| Compound | Case | Functional | Remark | Molecular adsorption energy (negative if bound) [eV] |
|---|---|---|---|---|
| OH-terminated amorphous SiO2 (4.1 OH nm⁻²) | benzaldehyde adsorbed, 1.45 nm² surface unit cell | rev-vdW-DF2//r2SCAN+rVV10 | not checked against measurements; one patch of a glass that a learned potential made; the slab has a lower form | -1.26 |